crystal	system	theory	remark	zero-point correction to the activation barrier (from an intermediate) [eV]
Cl-covered Si(111)	reaction SiH2(g) + Cl* → SiH2Cl* (insertion in a surface bond) at a surface Si atom, 1.15 nm² cell	r²SCAN+rVV10	other bonds change too; the saddle covers only part of the step; the saddle may be that of another motion	-0.06